DFT results

Compound, Symmetry, Functional, Remark, 589 nm extinction coefficient
SnSe₂, R-3m, rVV10, doubtful, 1.031